[rev-vdW-DF2//r²SCAN+rVV10] bare Ge(100), with buckled dimers (p(2×2)), reaction Zr(NMe2)4 → Zr(NMe2)3* + NMe2* (dissociative adsorption), 1.28 nm² cell (remark: not checked against measurements): adsorption energy before reaction (negative if bound) = -2.41 eV, reaction energy (from the separated reactants to the product) = -1.98 eV, reaction energy (from the separated reactants to the product, at the best site found) = -2.15 eV